Calculated properties

aqueous reaction H2O + H4O6Si2 (SMILES O[Si]1(O)O[Si](O)(O)O1) → Si(OH)3(OSi(OH)3), 1 M undissociated species in pure water, implicit solvent only / ωB97M-V/SMD//B3LYP-D4 (remark: checked against only a few measurements) / ΔG_rxn at 25 °C: -75.8 kJ mol⁻¹ / electronic energy of reaction: -105.1 kJ mol⁻¹
formation of Si(OH)2(CH3)(OS(O)2(OH)) and SiH3(OH) from Si(OH)2(CH3)(OSiH3) and H2SO4 in water, 1 M undissociated species in pure water, implicit solvent only / LC-ωPBE-D3(BJ)/SMD//B3LYP-D4 (remark: checked against only a few measurements) / ΔG_rxn at 25 °C: 9.0 kJ mol⁻¹